Computed values

[r2SCAN on HSE06 geometries] wurtzite AlN (P63mc), Tc on Al's site, charge +2, spin 1, about C3v symmetry, nucleus: Tc with 4 N at 1.89 to 1.94 Å, part of the defect and with the most spin (remark: transition-metal guests' couplings missed their lab check; the orbital term is left out, and may be large): isotropic ⁹⁹Tc hyperfine coupling a = -261 MHz, axial ⁹⁹Tc hyperfine coupling b (A∥ = a + 2b) = 23.5 MHz